Computed values

Cl impurity at the bcc Mo Σ9 (114)[1-10] symmetric tilt GB, interstitially segregated, 1.19 solute atoms per square nanometre / DFT-r2SCAN / minimum Cl–Mo separation: 2.35 Å / Bader charge on the chlorine solute: -0.90 e / segregation-induced normal expansion of the grain boundary, relative to the undecorated boundary: 0.14 Å
Si(110), with one H on each top Si atom, etch step (*Si)(*SiH)SiF2 + HCl(g) → (*SiH)SiClF2 + *SiH (HCl breaking the Si-Si back bond; once the site has reacted with 1 HF), 1.25 nm² cell / r2SCAN+rVV10 (remark: its k-points omit Γ, so the gap may be too wide) / HOMO level of the slab before the etch step (E_vac = 0): -5.50 eV / slab LUMO energy vs. vacuum before the reaction step: -3.45 eV
bond scission of adsorbed CHCC that gives CH* and C2* on the Si-terminated (10-12) surface of NbSi2 / r2SCAN+rVV10//rev-vdW-DF2 (remark: the same calculation in rev-vdW-DF2 missed its lab check; the surface itself rearranges) / reaction barrier measured from the adsorbed reactant: 1.42 eV
formation of AlI2* and CH3CH(CH2)CH3* from Al(CH3CH(CH2)CH3)I2* on the Al3Ti(110) surface terminated by aluminum / optB88-vdW//rev-vdW-DF2 (remark: this method puts whole depositions too far uphill; an adsorbate has partly split) / reaction energy for separately adsorbed reactants and products: 0.25 eV